First-principles data

r2SCAN meta-GGA gives barium monoferrite (BaFe2S4) (I4/m) a computed band gap of 1.25 eV.